Computed values

| Crystal | System | Functional | Remark | Result |
|---|---|---|---|---|
| α-cristobalite SiO2(101) with 4.9 single silanols per nm² | band of the antisymmetric Si-O stretch of O bonded to two Si (one mode per cell) at the reacting site before the step O-SiMe3* + GaMe3 → O-GaMe2* + SiMe4 (earlier: SiMe3(NMe2) binds at O-H and loses NMe2 as HNMe2), 1.6 nm² cell | rev-vdW-DF2 | such values missed their lab check in r2SCAN+rVV10 | harmonic wavenumber 1042 cm-1 |
| amorphous Si3N4 with 4.3 NH2 and 4.3 NH per nm² | band of the symmetric N-C stretch of CH3 bonded to N (mixed with the rock of CH3 bonded to N; the higher in wavenumber of 2 such; 2 modes per cell) at the reacting site after the step N-H* + Hf(NMe2)4 → N-Hf(NMe2)3* + HNMe2, 1.2 nm² cell | rev-vdW-DF2 | such values missed their lab check in r2SCAN+rVV10; one small patch, and a learned potential made the glass; the product may have lower forms | harmonic wavenumber (intensity-weighted mean) 947 cm-1 |
| otherwise clean Si(001)-2×1 | band of the wag of SiH2 bonded to two Ge (one mode per cell) at the reacting site before the step SiH2* → SiH* + H* (bridging neighbouring atoms of two dimers in one row (Ge and Ge)), 2.4 nm² cell | r²SCAN+rVV10 | - | harmonic wavenumber 642 cm-1; harmonic wavenumber with D in place of H 478 cm-1 |
| amorphous InGaZnO4 slab bearing 6.9 OH per square nanometer of surface | band of the Al-O stretch of O bonded to Al and two Zn (mixed with the skeletal bend at Zn bonded to four O; one mode per cell) at the reacting site before the step O-AlCl2* + H2O → O-AlCl(OH)* + HCl (earlier: AlCl3 monomer binds at O-H and loses Cl as HCl), 1.2 nm² cell | rev-vdW-DF2 | such values missed their lab check in r2SCAN+rVV10; one small patch, and a learned potential made the glass | harmonic wavenumber 810 cm-1 |